First-principles data

Task: estimate the DFT-PBEsol result for ScNi4Li [F-43m].
Answer: heat of formation -0.34 eV per atom

Task: estimate the DFT (r2SCAN) result for Nb6AlGa [Pm-3].
Answer: calculated density 7.874 g/cm³, mean nearest-neighbour distance 2.635 Å, a-axis length 5.167 Å and average nearest-neighbor distance at the 12-coordinate Ga site 2.896 Å